First-principles data

GaAlAsSb (R3m) (+2% biaxial strain in the (0001) plane) was studied in PBE, where its lattice constant a equals 4.331 angstrom, its lattice parameter c equals 20.57 angstrom, its D_calc equals 4.373 g/cm^3, its mean nearest-neighbour distance equals 2.562 angstrom, its minimum first-shell distance around Ga equals 2.611 angstrom and its maximum first-shell bond length around gallium equals 2.691 angstrom.
Within r2SCAN+D3(BJ), W4Se7Te (Pm) (-0.8% biaxial strain in the (001) plane) is found to have a lattice constant a of 5.712 angstrom, a unit-cell parameter b of 3.301 angstrom, a lattice parameter c of 13.31 angstrom, a D_calc of 9.364 g/cm^3, a mean nearest-neighbour distance of 2.541 angstrom and a minimum first-shell distance around Te of 2.700 angstrom.